First-principles data

Crystal & System & Theory & Remark & Result \\
\hline
dissociation of adsorbed C$_2$H$_4$ into CH$_2$CH* and H* on Si-terminated TaSi$_2$(10$\bar{1}$2) & - & rev-vdW-DF2 & not checked against measurements & reaction energy at infinite separation of the adsorbed species -0.10 eV \\
ZrO$_2$:Nd (Pca2₁, 12.5% cation-site substitution, 3.12% of O sites vacant for charge balance) & no applied stress, one SQS realization with cell contents Zr$_{28}$Nd$_4$O$_{62}$ & HSE06 on r2SCAN+rVV10 geometries & not checked against measurements; the polar phase is strongly distorted; 4f levels left out & calculated energy band gap (counting any defect levels) 5.2 eV \\